CuAl2-type Ta2Ni by PBE -> D(E) averaged from about 0.2 eV below to about 0.2 eV above EF 0.992 states/eV per atom
cuprostibite (Cu2Sb), (001) facet, slab thickness = 12.3 Å by PBE+D3(BJ) (remark: doubtful) -> D(E) averaged from about 0.2 eV below to about 0.2 eV above EF 0.402 states/eV per atom
Ge (space group Ia-3, No. 206) by AM05 -> D(E) averaged from about 0.2 eV below to about 0.2 eV above EF 0.203 states/eV per atom
(0001)-oriented Cu2HfP2 surface (space group P-3m1, No. 164), slab thickness = 6.1 Å by RPBE -> D(E) averaged from about 0.2 eV below to about 0.2 eV above EF 0.187 states/eV per atom
Ta6C5Si, slab cut parallel to the (100) plane, film thickness ~10 Å, {110}-oriented with respect to the parent cubic axes, Nb in place of the outermost Ta by r2SCAN -> D(E) averaged from about 0.2 eV below to about 0.2 eV above EF 0.370 states/eV per atom
(100)-oriented ZrTiGe2Si2 surface (space group C2, No. 5), slab thickness = 4.4 Å by PBE -> D(E) averaged from about 0.2 eV below to about 0.2 eV above EF 0.597 states/eV per atom
FeCoB2 (space group Pmc21), (010) surface, 11.8 Å film by PBEsol -> D(E) averaged from about 0.2 eV below to about 0.2 eV above EF 0.738 states/eV per atom, spin polarization ratio near the Fermi energy -46.72 %, maximum local spin moment 2.477 μ_B
(110)-oriented CaF2-type CoSi2 surface, slab thickness = 3.8 Å by PBE -> D(E) averaged from about 0.2 eV below to about 0.2 eV above EF 0.625 states/eV per atom
NbW2S3Se3 (space group Cm, No. 8), two-dimensional structure, 1-layer by r2SCAN+D3(BJ)-ATM -> D(E) averaged from about 0.2 eV below to about 0.2 eV above EF 0.381 states/eV per atom
(110)-oriented Ni2AuBi surface (space group Fm-3m, No. 225), slab thickness = 6.7 Å by PBEsol (remark: doubtful) -> D(E) averaged from about 0.2 eV below to about 0.2 eV above EF 0.631 states/eV per atom
PtTe2 (space group P-3m1, No. 164) by LDA -> D(E) averaged from about 0.2 eV below to about 0.2 eV above EF 0.431 states/eV per atom
(010)-oriented MnP-type PtSi surface, slab thickness = 5.4 Å by PBE -> D(E) averaged from about 0.2 eV below to about 0.2 eV above EF 0.395 states/eV per atom
SrAg2Sn2 (space group I4/mmm, No. 139) by LDA -> D(E) averaged from about 0.2 eV below to about 0.2 eV above EF 0.316 states/eV per atom
(11-20)-oriented NbSiC2 surface (space group R3m, No. 160), slab thickness = 4.8 Å by AM05 -> D(E) averaged from about 0.2 eV below to about 0.2 eV above EF 0.278 states/eV per atom
Y2Al3SnSi (space group Cm) by r2SCAN -> D(E) averaged from about 0.2 eV below to about 0.2 eV above EF 0.279 states/eV per atom
Hf3Zr2N5 (space group Immm, No. 71) by LDA -> D(E) averaged from about 0.2 eV below to about 0.2 eV above EF 0.292 states/eV per atom